Computed values

When Ti2WCo [No. 65] is calculated with DFT-LDA, the magnetization M is 0.0 μB/atom.
When Sn0.8Ge0.2Te (alloy, NaCl type, Fm-3m) is measured, the Debye temperature is 130 K (powder, effective value for Sn atoms, cubic phase, p-type, Mössbauer recoilless fraction). When Sn4GeTe5 [I4] is calculated with DFT (PBEsol), the elastic stiffness coefficient c33 is 112.3 GPa, the elastic stiffness coefficient c44 is 12.00 GPa, the ν_VRH is 0.240, the longitudinal sound velocity vl (polycrystalline) is 3.504 km s⁻¹, the polycrystalline transverse sound velocity is 2.048 km s⁻¹ and the θD from the mean sound velocity is 217.2 K.
When P substituting for Sb in CdSnAsSb [I212121] (25% P) is calculated with DFT (PBEsol), the calculated occupied-unoccupied gap is 0.052 eV.
We ran SevenNet-l3i5+D3(BJ) (machine-learned potential) on the neutral Hg_Pb defect in PbHgZn2Te4 [No. 25] (32-atom simulation cell, with respect to the elemental phases) and found that its E_f is -0.1 eV.
We ran HSE06 hybrid DFT on the neutral V_Li defect in Fr2LiInCl6 [No. 225] (40-atom simulation cell, with respect to the elemental phases) (remark: doubtful: it includes the strain energy of another functional's geometry) and found that its E_f is 5.2 eV.
We ran r²SCAN+rVV10 on the neutral V_Co defect (next to 4 Al and 4 Hf) in HfCo3Al2 [No. 164] (calculated in a cell of 36 atoms) (remark: doubtful) and found that its density of states within about 0.4 eV of the Fermi energy is 0.387 states/eV per atom, its near-EF spin polarization is 34.87 %, its M_tot per cell is 4.465 μ_B and its maximum local spin moment is 1.087 μ_B.
We ran r2SCAN meta-GGA on Ti2Ni2CuAl5(100) [No. 127] (13.0 Å slab) and found that its density of states within about 0.2 eV of the Fermi energy is 0.496 states/eV per atom.
We ran HSE06 hybrid DFT on the neutral O_i defect in Na2LiCoH6 [No. 164] (60-atom simulation cell, with respect to the elemental phases) and found that its E_f is -2.6 eV.
When Co substituting for Mo in gamma-MoC [P-6m2] (1 in 18) is calculated with DFT (PBEsol), the substitutional energy is 2.4 eV.
We ran HSE06@PBE on Mg2GeSiO6 [Cc] and found that its calculated electronic band gap is 5.4 eV.
We ran DFT (PBEsol) on Ca2AsH [P4/nmm] and found that its volume per atom is 19 Å³/atom.
When the Mo_Zr defect in orthorhombic SrZrO3 [No. 62] (dopant: Mo, 12.5%) is calculated with DD-RSH-CAM (remark: doubtful: differences from other cells or methods may come from unequal k-meshes, smearings or other settings), the maximum local spin moment is 1.293 μ_B.